DFT results

1. Fe2SiO3Se (Cmcm, No. 63): r²SCAN+rVV10 net spin moment 0.00 μB per atom